Simulation summary

Within ωB97X-D3(BJ), gaseous GeH3(NEt2) (name: (diethylamino)germane) is found to have a ∠(H–Ge–N)_max of 112 °.